Simulation summary

low-density amorphous InGaZnO4 (5.24 g/cm³), O atom (bonded to 1 In, 1 Ga and 1 Zn; 3.89 Å from the defect) at interstitial H (charge -1; as a hydroxyl; nearest metals In at 2.4 Å, In at 2.5 Å, Zn at 2.6 Å, Zn at 2.8 Å and Ga at 3.1 Å) by DFT (r2SCAN) (remark: not checked against measurements; a learned potential made the glass; metals trap two of the electrons, and in HSE06 such forms are almost never as stable as charge +1; includes a lasting rearrangement of the glass; without the cell's charged background, about 0.2 eV higher per unit of positive charge; with the core hole its sign may differ) => initial-state O 1s core-level binding energy shift relative to the O average in the defect-free film -0.19 eV, O 1s binding energy shift in the initial-state approximation, relative to the same atom without the defect -0.36 eV